DFT results

Task: estimate the r²SCAN+U result for AgCr2O6 in P-1, No. 2.
Answer: elastic constant (C45) -0.6 GPa, elastic constant (C46) -0.3 GPa and elastic constant (C56) 0.3 GPa

Task: estimate the DFT-r2SCAN result for Ca2HfTaP4 in P2/m, No. 10.
Answer: elastic constant (C46) 26.7 GPa